## orthorhombic WMoP2I2 (Pmc21), (010) biaxial strain, ε = -1.5%
r2SCAN results
average DOS within approximately ±0.4 eV of the Fermi level: 0.564 states/eV per atom

## AlTaO4 (Cmc21), +1.5% biaxial strain in the (001) plane
PBEsol results
lattice constant a: 3.679 Å
unit cell dimension b: 16.19 Å
cell length c: 4.845 Å
calculated density: 6.261 g/cm3
mean distance to the closest neighbouring atom: 1.847 Å
minimum first-shell distance around Al: 1.809 Å
measured: unstrained AlTaO4 (alumotantite, Pbcn): density 7.47 g/cm³

## cubic Rb2TaCl6 (Fm-3m)
PBE results
DOS at EF: 1.350 states/eV per atom
Voigt–Reuss–Hill shear modulus: 5.07 GPa
Hill Young's modulus EH: 13.02 GPa
C11: 15.16 GPa
C12: 7.48 GPa
C44: 6.11 GPa

## monoclinic Na3TlCoO3 (Cc)
PBE+U results
largest local magnetic moment (spin contribution): 2.580 μB

## In5GaBi6 (P-4m2)
PET-OMAD-S (machine-learned potential) results
Voigt–Reuss–Hill shear modulus: 13.18 GPa
Hill Young's modulus EH: 35.75 GPa
C11: 61.24 GPa
C12: 44.63 GPa
C13: 32.29 GPa
C33: 44.65 GPa

## orthorhombic In4Ga2As3Sb3 (Amm2), under +6.75% shear between [100] and [010]
PBE results
calculated band gap: 0.0 eV

## monoclinic Au2Hf2MnF14 (C2/m)
r2SCAN results
magnetic moment per atom: 0.3 μB/atom

## hexagonal GeSi4C7 (P-6)
PBE+D3(BJ) results
cell volume per atom: 13 Å^3/atom

## Co2Cu (P-3m1)
PBEsol results
formation enthalpy: 0.1 eV atom⁻¹

## monoclinic Sn2HfRuO6 (C2/m)
SevenNet-0 (machine-learned potential) results
Voigt–Reuss–Hill shear modulus: 56.99 GPa
Hill Young's modulus EH: 144.8 GPa
νH: 0.271
longitudinal sound speed in the polycrystalline material: 4.838 km/s
vt (polycrystal): 2.712 km/s
Debye temperature from elastic constants: 380.9 K

## tetragonal CsKSnCl6 (P4/nmm)
MACE-MPA-0 (machine-learned potential) results
cell volume per atom: 32 Å^3/atom

## rhombohedral Hf4WC5 (R-3m), (0001) biaxial strain, ε = -0.5%
PBEsol results
lattice constant a: 3.197 Å
cell length c: 39.55 Å
calculated density: 13.63 g/cm3
mean distance to the closest neighbouring atom: 2.254 Å
minimum first-shell distance around Hf: 2.273 Å
d_max from Hf to its first coordination shell: 2.295 Å

## monoclinic MgPbB4C4 (P2/m)
PBE results
calculated density: 4.806 g/cm3
mean distance to the closest neighbouring atom: 1.783 Å
lattice constant a: 4.682 Å
unit cell dimension b: 2.810 Å
cell length c: 8.488 Å
lattice parameter β (conventional cell): 92.84 °

## FeCoPt (Imm2), -1% uniaxial strain along [010]
EAM (force field) results
cell volume per atom: 12 Å^3/atom

## TaW2CN2 (P3m1)
PET-OMat-S (machine-learned potential) results
C44: 159.8 GPa
νH: 0.267
longitudinal sound speed in the polycrystalline material: 6.314 km/s
vt (polycrystal): 3.562 km/s
Debye temperature from elastic constants: 535.6 K

## tetragonal Cd2SSe (P-4m2), +2% uniaxial strain parallel to [100]
Stillinger-Weber (force field) results
cell volume per atom: 27 Å^3/atom